First-principles data

- m-zirconium oxide, substitutional Ge impurity at the Zr site, most stable geometry for each charge state: DD-r2SCAN (remark: not checked against measurements) relaxation volume of the defect with charge +1, electron chemical potential at the VBM -4.6 Å^3, ΔV_rel (q = +1, E_F = E_C) -4.3 Å^3
- Si-Si bond-breaking attack of H₂F₃⁻(aq) on the Si(OH)₃-SiH₃ cluster model of silicon, with 3 extra explicit water molecules and 1 M etchant, via an associative route: ωB97M-V/C-PCM//B3LYP-D4 (remark: this method missed its lab check) Gibbs free energy of the reactant complex relative to the separated reactants at 25 °C 12.5 kJ/mol, activation free energy from the separated reactants to the first transition state (Si–F bond formation) at 25 °C 54.4 kJ/mol, Gibbs free energy change for forming the intermediate adduct from the separated reactants at 25 °C 35.3 kJ/mol, ΔG‡ of TS2 for Si–Si scission with 4 H transfers at 25 °C, measured from the separated reactants 53.8 kJ/mol, free energy of the product complex with respect to the isolated reactants at 25 °C -123.5 kJ/mol
- gas-phase dissociative electron attachment e⁻ + Nb(NtBu)(OH) → Nb(OH)⁻ + NtBu: ωB97M-V//ωB97X-D3(BJ) (remark: not checked against measurements; a ground state's spin is unsure) thermochemical reaction threshold ΔE(0 K) 4.48 eV
- Si_1 on clean AlN(101̄0): transition-state theory on r2SCAN+rVV10 (remark: this method missed its lab check on barriers) single-path hopping rate in the second most favourable direction at 25 °C 1e-20 s⁻¹, single-path hopping rate in the second most favourable direction at 100 °C 4.5e-14 s⁻¹, single-path hopping rate in the second most favourable direction at 250 °C 1.8e-06 s⁻¹, single-path hopping rate in the second most favourable direction at 400 °C 0.029 s⁻¹